First-principles data

[RPBE] a single Co adatom on Al(111) with In in a quarter of its top layer (remark: not checked against measurements; the adatom is metastable, as it's lower once it enters or rearranges the surface; functionals disagree on its spin; the added element's arrangement is assumed): lowest hopping diffusion barrier = 0.795 eV, E_a for exchange with a surface atom = 0.515 eV
[harmonic transition-state theory on optB88-vdW//rev-vdW-DF2] reaction Al(C2H5)3* → Al(C2H5)2* + C2H5* on Al-terminated γ-TiAl(110) precovered with 2.9 CH3CH(CH3)O per nm², cell cross-section 1.37 nm^2 (remark: the same calculation in rev-vdW-DF2 missed its lab check on clean surfaces' barriers; the saddle has no imaginary mode on a rigid slab; any barrier to entering the layer is left out; may be too fast, as any rise to the separated fragments isn't counted): log₁₀ of the reaction probability per gas-surface collision at 300 °C, without blocking by the layer = 0.0
[r2SCAN+rVV10] O-adsorbed ZrN(100) (θ = 28.6 O/nm², initially adsorbate-free surface), removal of one surface atom as ZrO2(g), 0.84 nm^2 surface supercell (remark: not checked against measurements; a rebuilt layer, which a real surface needn't reach; an upper bound; its electronic state is in doubt; the slab may be too thin): lowest-energy removal cost among the sites examined, any ligands taken off the surface = 10.62 eV
[DFT (r2SCAN)] amorphous In-Zn oxide (In:Zn = 1:5), O atom (bonded to 1 In and 3 Zn; 2.70 Å from the defect) at an O vacancy (charge +2; the missing O was bonded to 4 Zn; nearest metals Zn at 2.1 Å, Zn at 2.4 Å, Zn at 2.5 Å, Zn at 3.1 Å and Zn at 3.2 Å) (remark: such values missed their lab check; a learned potential made the glass; includes a lasting rearrangement of the glass): ¹⁷O quadrupolar coupling constant C_Q = 3.08 MHz, electric-field-gradient (EFG) asymmetry η = 0.34
[optB88-vdW//rev-vdW-DF2] CH₃OH* → CH₃* + OH* elementary step on ruthenium (0001) with 1.9 1,3-cyclohexadiene molecules per square nanometre, 1.59 nm² cell, chd: 1,3-cyclohexadiene (remark: the same calculation in rev-vdW-DF2 missed its lab check on clean surfaces' barriers; a structure isn't fully relaxed): activation energy from the adsorbed reactant = 1.47 eV, reverse E_a relative to isolated adsorbed products = 2.24 eV, transition-state energy relative to the gas-phase reactant = 0.72 eV
[DFT (r2SCAN)] Cr segregated to the Σ3(110) twist grain boundary of bcc Mo, 0.84 nm² per solute atom (remark: this method missed its lab check): minimum segregation energy over all sites, relative to a substitutional site in bulk Mo (negative if bound) = -0.05 eV
[r2SCAN on HSE06 geometries] C (space group Fd-3m), Pd on C's site, charge +1, spin 1/2, about C3v symmetry, nucleus: Pd with 12 C at 1.85 to 2.56 Å, part of the defect, 1.86 Å from the atom with the most spin: Voronoi spin population of the atom = 0.195 electrons
[hybrid DFT (HSE06)] wurtzite aluminum nitride, Na on the Al site, charge +1, spin 3/2, about C3v symmetry, nucleus: N with 4 Al at 1.88 to 1.90 Å, 5.12 Å from the atom with the most spin, mean of 3 alike: smallest-magnitude principal value of the ¹⁴N hyperfine tensor = -0.09 MHz, intermediate-magnitude principal value of the ¹⁴N hyperfine tensor = -0.10 MHz, ¹⁴N hyperfine A-tensor eigenvalue with the largest absolute value = 1.00 MHz, part of the ¹⁴N hyperfine constant a_iso due to core-electron spin polarization = -0.33 MHz
[HSE06 (partly with r2SCAN force constants) + T-matrix and Boltzmann transport] wurtzite ZnO (space group P63mc), K on Zn's site, charge -1, no free-carrier scattering, 1e20 defects/cm³ (remark: the same calculation in r2SCAN missed its lab check on dopants that give free carriers; the defect's scattering is probably a little low): average rate of phonon scattering by defects at 1.5 THz = 7.0 ns⁻¹, average rate of phonon scattering by defects at 2 THz = 73 ns⁻¹, average rate of phonon scattering by defects at 3 THz = 57 ns⁻¹, average rate of phonon scattering by defects at 4 THz = 42 ns⁻¹
[PBEsol on HSE06 geometries] cubic gallium(III) arsenide, Zn on the Ga site complexed with a Ga-on-As antisite, Q = 0, S = 1/2, point group ~Cs (remark: probably depends on the cell's size): net spin magnetization summed over all As sites = 0.51 electrons, net spin magnetization summed over all Ga sites = 0.48 electrons, net spin magnetization summed over all Zn sites = 0.01 electrons
[HISS] an O vacancy near the interface of SiO2 on Si0.75Ge0.25(001) strained to Si, 2.0 Å into the amorphous SiO2 from interface 1, total charge +1, reaction: among the atoms of Si-H-Si, a step that breaks Si-H and forms Si-Si and O-H (remark: one path at one site in one model; a more direct path may be much lower; not checked against measurements): forward activation energy = 3.01 eV
[r2SCAN ΔSCF on r2SCAN+rVV10 geometries] bare monoclinic HfO2(001), Al atom (in C4H10AlO; bonded to O and C, and to 2 O of the surface) of reacted AlMe2(OiPr) (split into C4H10AlO (on Hf and O) and CH3 (on Hf)), coverage 0.95 per nm² (remark: not checked against measurements; the surface is metastable, as it has a lower form; other products may be lower): Al 2p3/2 core-level shift relative to Al bonded to O and 2 C in gas-phase AlMe2(OiPr) = -0.23 eV, initial-state part of the Al 2p3/2 shift (relative to Al bonded to O and 2 C in gaseous AlMe2(OiPr)) = 1.01 eV, final-state part of the Al 2p3/2 core-level shift relative to Al bonded to O and 2 C in gas-phase AlMe2(OiPr) = -1.24 eV
[rev-vdW-DF2] bare Ti(0001) substrate, ordered monolayer of the phosphonic acid C4H11O3P (R-PO(OH)2 → RPO3H* + ½ H2, R = butyl), Γ = 4.49 molecules nm⁻², 1/cell (remark: this kind of calculation missed its lab check; r2SCAN+rVV10's magnetism here may be an artefact; without spin, though the layer may be magnetic): ML thickness (top atom of uncoated substrate to top atom of film, leaving out H) = 7.6 Å
[HSE06 ΔSCF on r2SCAN geometries] β-gallium(III) oxide (space group C2/m), native Ga interstitial complexed with Ca on the Ga site, charge +2, on the Ga site with 4 O at 1.84 to 1.87 Å and the Ga site with 6 O at 1.94 to 2.07 Å, atom: Ga with 4 O at 1.77 to 1.89 Å, part of the defect (remark: such values missed their lab check, which had only other elements): Ga 2p XPS chemical shift vs. the mean of all gallium sites in the defect-free crystal = 1.26 eV
[harmonic transition-state theory on optB88-vdW//rev-vdW-DF2] RhCl(CO)₂* → RhCl(CO)* + CO* on the (110) face of RhAl, Al/Rh-terminated, with 5.9 CH₃ nm⁻² preadsorbed, cell cross-section 1.01 nm^2 (remark: the same calculation in rev-vdW-DF2 missed its lab check on clean surfaces' barriers; it may split as it lands; may be too fast, as any rise to the separated fragments isn't counted): log10(k_f/s⁻¹) at 200 °C = 8.6, log10(k_f/s⁻¹) at 300 °C = 9.3, log10(k_f/s⁻¹) at 400 °C = 9.8
[harmonic transition-state theory on optB88-vdW//rev-vdW-DF2] elementary step SiBr₃Cl* → SiBr₂Cl* + Br* on Si-terminated MoSi₂(101̄1) (hexagonal phase) (remark: the same calculation in rev-vdW-DF2 missed its lab check on barriers; the surface itself rearranges): log10(k_f/s⁻¹) at 200 °C = 6.8, log10(k_f/s⁻¹) at 300 °C = 7.9, log10(k_f/s⁻¹) at 400 °C = 8.6, log₁₀(k_−1/s⁻¹), reverse step, per site with θ = 1 for each reacting adsorbate, T = 300 °C = -0.6, log10 of the reaction probability per gas-surface collision at 300 °C = -3.9
[rev-vdW-DF2] adsorbate-free W(110), band of the antisymmetric deformation of CH3 bonded to Si and W (mixed with the umbrella of CH3 bonded to N; the higher in wavenumber of 2 such; 2 modes per cell) at the reacting site after the step SiMe3(NMe2) → SiMe3* + NMe2*, supercell cross-section 1.1 nm² (remark: not checked against measurements; the product may have lower forms): absolute IR intensity A per cell (E-field perpendicular to the surface) = 0.4 km/mol
[ωB97M-V/SMD//B3LYP-D4] germanium Ge-Ge bond oxidation (aqueous, oxidizer H₂O₂, cluster model Ge(OH)F₂-GeH₃), +3 explicit H₂O, c(etchant) = 1 mol/L, stepwise oxidation, alternative to the most favorable path found (remark: this method missed its lab check; ωB97M-V's barriers for Ge and SiGe are far above those from measured etch rates): Gibbs free energy barrier at 25 °C (largest rise from the reactants or any preceding minimum) = 114.9 kJ/mol
[hybrid DFT (HSE06)] cubic SrTiO3 (space group Pm-3m), Ir on Ti's site, with the pure elements as reservoirs (remark: not converged with the cell's size; a hybrid suits this metal reservoir poorly; not checked against measurements): ΔE_f(q = +3) with the Fermi energy at the VBM = 4.50 eV
[r2SCAN ΔSCF on r2SCAN+rVV10 geometries] clean C54-TiSi₂(001) slab, C atom (bonded to 3 H and N; C-N 1.47 Å; one of 3 alike) of intact adsorbed W(NtBu)2(NMe2)2, surface concentration Γ = 0.64 nm⁻² (remark: its lab check passed, but had no case like this; the thin slab distorts; the surface is metastable, as it has a lower form; partly dissociated, with a bond stretched by over 18%; a bond of the surface opens): E_B(C 1s) (E_F = 0, calibrated to one experimental line) = 285.18 eV
[rev-vdW-DF2//r2SCAN+rVV10] atomic N adsorbed on GaN(0001), with H on three in four of the top Ga atoms, coverage 0.95 per nm², reacted: NH2 (with H2 from the surface, on Ga) (remark: not checked against measurements; the slab has an unscreened polarization field; other products may be lower): reactive adsorption energy from the gas (negative if exothermic) = -5.14 eV
[binary-encounter-Bethe (BEB) theory on G0W0 levels//ωB97X-D3(BJ)] gaseous Hf(EtCp), name: (ethylcyclopentadienyl)hafnium (remark: not checked against measurements): total electron-impact ionization cross section at 50 eV = 24.4 Å², total electron-impact ionization cross section at 70 eV = 24.8 Å², total electron-impact ionization cross section at 100 eV = 23.4 Å², total electron-impact ionization cross section at 200 eV = 17.9 Å², total electron-impact ionization cross section at 500 eV = 10.2 Å², total electron-impact ionization cross section at 1000 eV = 6.16 Å²
[DFT (r2SCAN)] amorphous In-Ga mixed oxide with a molar In-to-Ga ratio of 3:1, In atom (bonded to 5 O at 2.07 to 2.18 Å), no defects, quench #8 (remark: such values missed their lab check, which had only other elements; a learned potential made the glass): C_Q (e²qQ/h) of ¹¹⁵In = -187 MHz, electric-field-gradient (EFG) asymmetry η = 0.30
[DFT (PBEsol)] wurtzite Al0.75Sc0.25N with Mg on 2.08% of the cation sites and Si on 2.08% of the cation sites, stress-free, one quasi-random Al34Sc12SiMgN48 cell, uniform polarization reversal through the layered hexagonal structure (remark: the same calculation in r2SCAN+rVV10 missed its lab check; real films switch at far lower fields): theoretical intrinsic coercivity from the steepest slope of the polarization-reversal path, forward = 13.7 MV/cm, intrinsic coercive field from the maximum slope of the switching path, backward = 13.0 MV/cm